r2SCAN+rVV10 run on AlSb (aluminium antimonide) in F-43m, Sn dopant on a Sb site (Sn_{Sb}) finished: r_min(Sn–Al), charge state q = 0 = 2.60 Å, Sn displacement from the ideal lattice site, charge state 0 = 0.10 Å